Calculated properties

Compound; Space group; measured; Functional; Result
tetragonal Cu3Ga8Pt; P4/mmm, #123; -; LDA; "mass per unit volume 8.74 g/cm³; total density of states (TDOS) at E_F 0.28 per eV per atom"
tetragonal ordered CuTe0.5Se0.5; P4mm, #99; -; PBEsol; "mass per unit volume 7.04 g/cm³; total density of states (TDOS) at E_F 0.61 per eV per atom"
hexagonal BeGeLi5Si; P-6m2, #187; -; r2SCAN; "mass per unit volume 1.98 g/cm³; cohesive energy (E_coh) 2.75 eV/atom; total density of states (TDOS) at E_F 0.185 per eV per atom"
trigonal O6SrTe2; P3, #143; -; r2SCAN; "mass per unit volume 5.47 g/cm³; cohesive energy (E_coh) 4.19 eV/atom"
cubic CaGa3; Pm-3m, #221; -; PBEsol; "mass per unit volume 5.39 g/cm³; total density of states (TDOS) at E_F 0.38 per eV per atom"
monoclinic ClF7Hf2; Pm, #6; -; rev-vdW-DF2; "mass per unit volume 5.39 g/cm³; E_compound − E_competing phases 84 meV atom⁻¹"
orthorhombic CdTb2Tl3; Cmmm, #65; -; PBEsol; "mass per unit volume 11.49 g/cm³; total density of states (TDOS) at E_F 0.58 per eV per atom"
hexagonal CaInTl; P63mc, #186; -; r2SCAN; "mass per unit volume 7.16 g/cm³; E_compound − E_competing phases 5 meV atom⁻¹; cohesive energy (E_coh) 2.67 eV/atom; total density of states (TDOS) at E_F 0.16 per eV per atom"
cubic Ba2O6SnTi; Fm-3m, #225; -; r2SCAN; "mass per unit volume 6.66 g/cm³; E_compound − E_competing phases -2 meV atom⁻¹; cohesive energy (E_coh) 5.84 eV/atom"
tetragonal In4S4Si; I-4, #82; -; r²SCAN+rVV10; "mass per unit volume 4.24 g/cm³; E_compound − E_competing phases 83 meV atom⁻¹; cohesive energy (E_coh) 3.62 eV/atom"
Rb2PoO3; P-3; -; r2SCAN; "mass per unit volume 5.16 g/cm³; E_compound − E_competing phases 25 meV atom⁻¹; cohesive energy (E_coh) 3.46 eV/atom"
Li2ScAl; I4/mmm; -; r2SCAN; "mass per unit volume 2.07 g/cm³; E_compound − E_competing phases 192 meV atom⁻¹; cohesive energy (E_coh) 2.74 eV/atom; total density of states (TDOS) at E_F 0.53 per eV per atom"
hexagonal B2Bi2O7Sr; P63, #173; -; r2SCAN; "mass per unit volume 6.49 g/cm³; E_compound − E_competing phases 12 meV atom⁻¹; cohesive energy (E_coh) 5.45 eV/atom"
tetragonal AlRe; P4/nmm, #129; -; r²SCAN+rVV10; "mass per unit volume 12.62 g/cm³; E_compound − E_competing phases -27 meV atom⁻¹; cohesive energy (E_coh) 6.22 eV/atom; total density of states (TDOS) at E_F 0.15 per eV per atom"
orthorhombic CeIrSi2; Cmcm, #63; -; r2SCAN; "mass per unit volume 8.70 g/cm³; cohesive energy (E_coh) 6.11 eV/atom; total density of states (TDOS) at E_F 0.901 per eV per atom"
orthorhombic Li4O3Zn; Pmn21, #31; -; r²SCAN+rVV10; "mass per unit volume 3.25 g/cm³; E_compound − E_competing phases 24 meV atom⁻¹; cohesive energy (E_coh) 4.00 eV/atom"
orthorhombic AlPS4; I222, #23; -; r²SCAN+rVV10; "mass per unit volume 2.12 g/cm³; E_compound − E_competing phases 10 meV atom⁻¹"
orthorhombic HfKLiTe3; Cmcm, #63; -; r2SCAN; "mass per unit volume 5.54 g/cm³; E_compound − E_competing phases 15 meV atom⁻¹; cohesive energy (E_coh) 3.74 eV/atom"
monoclinic Cs2Cu3Se3; Cm, #8; -; PBEsol; "mass per unit volume 5.64 g/cm³; total density of states (TDOS) at E_F 0.48 per eV per atom"
antifluorite K2O; Fm-3m, #225; density 2.32 g/cm³ (cubic, 298 K), cohesive energy 2.73 eV per atom; r²SCAN+rVV10; "mass per unit volume 2.48 g/cm³; E_compound − E_competing phases -214 meV atom⁻¹; cohesive energy (E_coh) 2.78 eV/atom"
orthorhombic PVW; Pnma, #62; -; r2SCAN; "mass per unit volume 11.15 g/cm³; E_compound − E_competing phases 134 meV atom⁻¹; cohesive energy (E_coh) 5.83 eV/atom; total density of states (TDOS) at E_F 0.72 per eV per atom"
orthorhombic Ba2Si; Pnma, #62; -; r²SCAN+rVV10; "mass per unit volume 4.44 g/cm³; E_compound − E_competing phases -40 meV atom⁻¹; cohesive energy (E_coh) 3.56 eV/atom"
β-AgI; P63mc, #186; "density 5.683 g/cm³ (α (hexagonal), 303 K); AgI (phase not stated): cohesive energy 108.5 kcal/mol (298 K)"; r²SCAN+rVV10; "mass per unit volume 5.61 g/cm³; cohesive energy (E_coh) 2.54 eV/atom"
trigonal LiScTe2; P-3m1, #164; -; r²SCAN+rVV10; "mass per unit volume 4.99 g/cm³; E_compound − E_competing phases -52 meV atom⁻¹; cohesive energy (E_coh) 4.11 eV/atom"
tetragonal CaGeN; P4/nmm, #129; -; r²SCAN+rVV10; "mass per unit volume 4.47 g/cm³; E_compound − E_competing phases 24 meV atom⁻¹; cohesive energy (E_coh) 4.53 eV/atom; total density of states (TDOS) at E_F 0.17 per eV per atom"
trigonal NNb2S2; P-3m1, #164; -; LDA; "mass per unit volume 5.79 g/cm³; total density of states (TDOS) at E_F 0.34 per eV per atom"
orthorhombic B12Cr2Mn; Pnnm, #58; -; r2SCAN; "mass per unit volume 4.40 g/cm³; E_compound − E_competing phases 2 meV atom⁻¹; cohesive energy (E_coh) 5.89 eV/atom; total density of states (TDOS) at E_F 0.15 per eV per atom"
cubic Cl6MgZr; Fm-3m, #225; -; r2SCAN; "mass per unit volume 2.23 g/cm³; E_compound − E_competing phases 106 meV atom⁻¹; cohesive energy (E_coh) 3.92 eV/atom"
alpha-MnSe; Fm-3m; density 5.55 g/cm³ (288 K), cohesive energy 680 kJ/mol (heats of formation); r2SCAN; "mass per unit volume 5.58 g/cm³; E_compound − E_competing phases 40 meV atom⁻¹; cohesive energy (E_coh) 3.78 eV/atom"
monoclinic ordered BiBr0.5Cl0.5; Cm, #8; -; optB86b-vdW; mass per unit volume 6.65 g/cm³
orthorhombic AlGaPd; Pnma, #62; -; PBEsol; "mass per unit volume 6.62 g/cm³; total density of states (TDOS) at E_F 0.39 per eV per atom"
Ca2MgSi2O7; P-421m; density 3 g/cm³ (akermanite, printed as specific gravity); r2SCAN; "mass per unit volume 2.97 g/cm³; E_compound − E_competing phases 21 meV atom⁻¹; cohesive energy (E_coh) 6.15 eV/atom"